Simulation summary

According to PBE0-D3(BJ)/SMD//B3LYP-D4, the aqueous cleavage of the Si-C bond of SiF3-CH=CH2 (a cluster model of a low-k film, as made or after a plasma) by water (3 additional explicit water molecules, pure water, associative pathway, not the lowest one found) (remark: this method missed its lab check) has a ΔG‡(25 °C, largest rise from reactants or any earlier minimum) of 114.2 kJ mol⁻¹.

According to r2SCAN, an isolated Sn atom dissolved interstitially in a-C:H (H atomic fraction 36%) (q = +2 e, Fermi level in mid-gap, arithmetic mean over the global-minimum sites of the cells) (remark: not checked against measurements; the glass is a bond-switching model; charge or spin leaves the guest in some cells) has an insertion energy relative to bulk Sn of 5.16 eV and a solution energy with a gas-phase Sn atom as reference of 2.03 eV.

According to r²SCAN+rVV10, a Si atom (in SiH3; bonded to 3 H, and to N of the surface) of reacted Si2H6 (split into SiH2 (on N and Si), H (on Si) and SiH3 (on N and Si)) on bare β-Si3N4(0001) (coverage 0.67 per nm²) (remark: the surface is metastable, as it has a lower form; other products may be lower) has a smallest bonded Si–H distance of 1.47 Å, a longest Si–H bond length of 1.60 Å, an interatomic distance of the Si-N bond (adsorbate to substrate) of 1.70 Å and a height relative to the topmost heavy atom of the surface before adsorption of 1.2 Å.

At the HSE06 ΔSCF on r²SCAN+rVV10 geometries level, a surface O atom (bonded to H and 2 Hf, and to Hf of the adsorbate; 0.2 Å above the adsorbate-free surface's top heavy atom) beside intact adsorbed HfCp(NMe2)3 on monoclinic HfO$_2$(001) hydroxylated to 7.6 bridged OH groups/nm² (surface coverage 0.95 nm⁻²) (remark: its lab check passed, but had no case like this; partly dissociated, with a bond stretched by over 18%; at best metastable, as a reacted form is lower) shows an O 1s BE (vs. E$_{vac}$ of the adsorbate-free surface, one-point calibration to experiment) of 536.76 eV and an O 1s core-level shift with respect to the substrate line of 1.45 eV.